First-principles data

With DFT-r2SCAN, we obtain for an In atom (neighbours O at 1.98, 2.06, 2.11 and 2.20 Å; nearest metal Ga at 3.34 Å; 4.55 Å from the defect) at an O vacancy (charge +1; the missing O was bonded to 2 Ga and 2 Zn; nearest metals Ga at 1.7 Å, Ga at 1.9 Å, Zn at 2.5 Å, Zn at 3.3 Å and Zn at 3.7 Å) in low-density non-crystalline InGaZnO₄ (mass density 5.24 g/cm³) (remark: a learned potential made the glass; this form is never the stable one in HSE06) a s-channel spin population in the atom's projector augmented-wave sphere of 0.003 electrons, a p-projected spin density integrated over the atomic PAW sphere of 0.001 electrons and a d component of the site-projected spin magnetisation (PAW sphere) of 0.000 electrons.